Calculated properties

alpha-ThSi2-type LaSi₂ [I4₁/amd] (temperature: 1200) was studied in PET-MAD, by classical dynamics, where its mean CLTE, 300 K to 1200 K (MD, universal potential) equals 18.2 ppm/°C.